First-principles data

PET-MAD-S 1.6 (machine-learned potential) predicts that Zr$_{6}$Co$_{7}$Al$_{16}$ (Fm$\bar{3}$m, #225) ([001] axis strained uniaxially by +0.5%) has an energy relative to the unstrained cell of 0.181 meV/atom and a uniaxial stress, positive in tension of 0.755 GPa.
DFT (LDA) gives YGa2 (P6/mmm) a lowest optical phonon at the zone centre (negative if imaginary) of -27.62 cm⁻¹.
DFT (PBE) gives a 2D sheet of GeBi$_{2}$S$_{2}$Te$_{2}$ (uniaxial strain of +0.8% in the sheet plane, transverse to the shortest primitive vector) (remark: doubtful) an electron affinity of 4.85 eV.
PET-MAD-S 1.6 (machine-learned potential) predicts that InAlPAs (P3m1, #156) ([11$\bar{2}$0] axis strained uniaxially by +4.5%) has a lowest optical phonon at the zone centre (negative if imaginary) of 74.56 cm⁻¹.